First-principles data

Within DFT (LDA), Pb₂TlKCl₆ (R3, rhombohedral) (remark: doubtful: it relaxed to a cell whose proportions differ from the given one's by over 8%) is found to have a C44 of 2.66 GPa, a ν_VRH of 0.408, a longitudinal sound velocity vl (polycrystalline) of 1.986 km s⁻¹, a polycrystalline shear wave velocity of 0.784 km s⁻¹ and an elastic-constant Debye temperature TD of 85.18 K.
Within PET-OMat-S (machine-learned potential), SnNiPd (P4₂/mmc, tetragonal) is found to have a C44 of 47.79 GPa, a ν_VRH of 0.387, a longitudinal sound velocity vl (polycrystalline) of 4.150 km s⁻¹, a polycrystalline shear wave velocity of 1.784 km s⁻¹ and an elastic-constant Debye temperature TD of 230.6 K.